When tetragonal TiZrPb$_{2}$O$_{6}$ [I4mm, No. 107] is calculated with r2SCANh, the magnetic moment is 0.00 μB/atom.
When orthorhombic SnMgO$_{3}$ [Cmcm, No. 63] is calculated with r2SCAN+rVV10, the magnetic moment is 0.00 μB/atom.
When tetragonal AlFe$_{47}$Ge$_{16}$ [I4/mmm, No. 139] is calculated with DFT-r2SCAN, the magnetic moment is 1.91 μB/atom.
When monoclinic ordered Sc$_{2}$Se$_{0.5}$S$_{2.5}$ [Cm, No. 8] is calculated with DFT-r2SCAN, the magnetic moment is 0.00 μB/atom.